MoSi2(10-11) surface reaction SiHF3* → SiF3* + H* (hexagonal crystal structure, Si-terminated slab) by r²SCAN+rVV10//rev-vdW-DF2 (remark: not checked against measurements) => reaction energy with each species adsorbed separately -0.88 eV
cubic BAs, interstitial hydrogen atom, charge -1, no free-carrier scattering by r²SCAN + T-matrix and Boltzmann transport (remark: this method missed its lab check on dopants that give free carriers) => concentration of defects at which the phonon thermal conductivity at room temperature falls by 10% 8.5e+17 cm⁻³, concentration of defects at which the phonon thermal conductivity at room temperature falls by 50% 8.7e+18 cm⁻³
SiMe3(NMe2) adsorbed on bare CoSi2(111), ending in a Si-Co-Si trilayer, coverage 0.91 per nm², intact by r²SCAN+rVV10 => Q_Bader(adsorbate), net -0.04 e, adsorption-induced work function change -1.56 eV
hexagonal La2O3 [P-3m1], diffusion of the Y(La)-V(La) complex, path: the lowest for long-range travel within one plane, charge -3 by r2SCAN (remark: an unconfirmed saddle; not checked against measurements) => migration energy barrier 1.92 eV